## SrMg4Fe3P16O48 (P-1)
r2SCAN+U results
bulk modulus: 63 GPa

## cesium vanadium selenide (Cs<sub>3</sub>VSe<sub>4</sub>) (I-43m, No. 217)
r²SCAN results
calculated band gap: 1.69 eV

## Zr-Ta-Al compound Zr<sub>4</sub>TaAl<sub>3</sub> (I4/mcm, No. 140)
r²SCAN results
bulk modulus: 117 GPa

## niobium iron boride (NbFeB<sub>3</sub>) (Cmcm, No. 63)
r²SCAN results
formation energy: -0.55 eV/atom